Compound, Space group, Case, Theory, Workfunction [eV]
tetragonal Ta2WSi2, "P4/mbm, tetragonal", "(100) surface, 13.1 Å thick layer", HISS, 4.6
hexagonal VPdS2, "P-6m2, hexagonal", "(11-20) surface, 9.2 Å thick layer", r2SCAN, 4.7